[DFT (r2SCAN)] tetragonal AsCsK2O4(100) (I-42m), 12.7 Å thick layer: IP = 5.43 eV
[DFT (r2SCAN)] trigonal ordered K1.5Na1.5Bi(11-20) (P3m1), 11.3 Å thick layer: IP = 3.02 eV
[hybrid DFT (HSE06)] rhombohedral As2In5N2P(11-20) (R3m), 5.9 Å thick layer: IP = 5.51 eV
[DFT-PBEsol] orthorhombic ordered K0.5Na0.5C(010) (Pnma), 10.9 Å thick layer: IP = 4.62 eV
[DFT (r2SCAN)] orthorhombic AsBa2BiCd(100) (Cmc21), 9.4 Å thick layer: IP = 3.30 eV
[DFT (LDA)] cubic Cs2H6Si(110) (Fm-3m), 5.9 Å thick layer: IP = 3.76 eV
[DFT (LDA)] trigonal AlAsSSi (P3m1), sheet, layer count 3 (remark: doubtful): IP = 5.91 eV
[WC] rhombohedral LaRbS2(11-20) (R-3m), 4.3 Å thick layer: IP = 4.34 eV
[mBEEF] orthorhombic ordered ZrS0.5Se1.5 (Pmn21), sheet, layer count 4 (remark: doubtful): IP = 6.08 eV
[LAK] monoclinic PbSe5Sn4(100) (C2/m), 12.2 Å thick layer (remark: doubtful: the cells may differ in a second way, such as a distortion that only some of them made, so their differences needn't come from the stated change): IP = 5.04 eV
[HLE16] orthorhombic Cl5CsPb2(100) (Immm), 6.5 Å thick layer: IP = 7.65 eV
[hybrid DFT (HSE06)] tetragonal O6TaTi2(001) (P42/mnm), 8.9 Å thick layer: IP = 4.74 eV
[DFT-PBEsol] tetragonal NiO4Ta(110) (I41md), 7.0 Å thick layer: IP = 7.01 eV
[HLE17] GaAl4PAs4 (Imm2), (100) surface, 4.0 Å film: IP = 6.96 eV
[SCAN+rVV10] trigonal AsB2InP2(11-20) (P3m1), 7.0 Å thick layer: IP = 5.21 eV
[HISS] hexagonal AgC2Li(11-20) (P-6m2), 5.6 Å thick layer: IP = 6.86 eV
[hybrid DFT (HSE06)] rhombohedral Se3Ti2(10-11) (R-3c), 7.8 Å thick layer: IP = 5.05 eV
[optB88-vdW] orthorhombic Cs2H2Pd(001) (Pnnm), 10.8 Å thick layer: IP = 3.03 eV
[HISS] orthorhombic ordered InP0.4As0.2Sb0.4(100) (Imm2), 6.5 Å thick layer: IP = 5.49 eV
[DFT-PBEsol] orthorhombic BaOSZn(100) (Pca21), 9.4 Å thick layer: IP = 4.39 eV
[WC] rhombohedral CsO2Tl(11-20) (R-3m), 5.3 Å thick layer: IP = 4.04 eV
[DFT-PBEsol] GaAl2P2Sb (Cm), (010) surface, 6.0 Å film: IP = 5.34 eV
[DFT-PBEsol] wolframite InNbO4(001), 5.1 Å thick layer: IP = 6.95 eV
[AM05] CsMgInAs2 (C2/m), (010) surface, 8.8 Å film: IP = 3.42 eV
[hybrid DFT (HSE06)] monoclinic CGeSi2(010) (Cm), 8.3 Å thick layer (remark: doubtful: this k-mesh is coarse for a metal): IP = 4.97 eV
[DFT-PBEsol] hexagonal BiFrZn(11-20) (P-6m2), 11.7 Å thick layer: IP = 3.46 eV
[DFT (r2SCAN)] cubic F6FrMnRb(110) (F-43m), 12.5 Å thick layer: IP = 7.64 eV
[DFT (r2SCAN)] rhombohedral BaISbSr(11-20) (R3m), 7.3 Å thick layer: IP = 3.34 eV
[DFT-PBEsol] InAl2P2As (P63mc), (10-10) surface, 3.5 Å film: IP = 5.12 eV
[DFT (r2SCAN)] HgTlCl (P4/nmm), (100) surface, 6.5 Å film: IP = 5.68 eV
[TASK] triclinic AlAuBr3Cl (P1), sheet, layer count 2 (remark: doubtful): IP = 7.18 eV
[rev-vdW-DF2] Ga4P3Sb (I-42m), (100) surface, 14.0 Å film: IP = 4.83 eV